Calculated properties

phenacite-type trigermanium tetranitride, substitutional iridium impurity at the germanium site (IrGe), 1 in 18 by r2SCAN (remark: doubtful: two programs disagree under PBEsol) => substitution energy 4.54 eV